Computed values

crystal  system  functional  remark  ¹⁷O quadrupolar coupling constant C_Q [MHz]
melt-quenched amorphous InGaZnO4 (quench rate 3 K/ps)  O atom (bonded to 2 In and 1 Zn at 1.96 to 2.11 Å), defect-free, melt-quenched sample 8  LAK on r2SCAN geometries  such values missed their lab check; a learned potential made the glass; the sign means little, as η is near 1  4.44